{"compound": "hydroxylated α-cristobalite SiO2(101) (single silanols, 4.9 OH/nm²)", "system": "band of the antisymmetric deformation of CH3 bonded to C (mixed with the scissor of CH2 bonded to two C; 2 modes per cell) at the reacting site after the step O-H* + Si(nPr)Cl3 → O-Si(nPr)Cl2* + HCl, A_cell = 1.6 nm²", "method": "PBEsol", "remark": "not checked against measurements; the product may have lower forms; rough, from few k-points", "in-plane infrared intensity I_x + I_y per cell [km/mol]": 11}
{"compound": "amorphous InGaZnO4 surface with OH at an areal density of 6.9 nm⁻²", "system": "F atom (bonded to In of the surface; F-surface In 2.15 Å) of reacted ClF3 (split into ClF2O (with O from the slab, on In) and F (on In)), at a coverage of 0.86/nm²", "method": "HSE06 ΔSCF on r2SCAN+rVV10 geometries", "remark": "not checked against measurements; one small patch, and a learned potential made the glass; the surface is metastable, as it has a lower form; other products may be lower", "F 1s BE shift (ref. average of the inequivalent Cl-bonded F atoms in ClF3 gas) [eV]": -4.95}